DFT results

Compound	Symmetry	Case	measured	Functional	Calculated minimum direct band gap [eV]
CdMgO6Zn4	No. 8	-	-	DFT-PBEsol	0.881
AlAs3Ga2	No. 44	[010] axis strained uniaxially by +3%	-	B3LYP	1.789
BaHfO6SrZr	No. 216	-	-	DFT-PBEsol	3.383
SrTiO3	P4mm	on the lattice of BaTiO3	unstrained SrTiO3 (cubic perovskite): smallest direct gap 3.75 eV (Γ-Γ)	DFT-r2SCAN	2.913